Computed values

Crystal	Space group	Case	Method	Result
cubic NbMn4In	F-43m, No. 216	-	DFT (PBEsol)	B0 220 GPa
tetragonal Mg4NiGa	I422, No. 97	-	DFT (PBEsol)	lowest zone-center optical phonon frequency (negative if imaginary) 120.2 cm-1
SiH3Br	Cmc21	at 3 GPa	MACE-MPA-0+D3(BJ) (machine-learned potential)	mean atomic volume 14.3 Å³/atom
monoclinic Hf2CrMn2Fe	C2/m, No. 12	-	DFT (PBEsol)	enthalpy of formation -0.27 eV atom⁻¹